Calculated properties

Compound  Space group  Method  Work function [eV]
YCu<sub>2</sub>Si<sub>2</sub> (102) surface  I4/mmm, no. 139  DFT (PBEsol)  3.68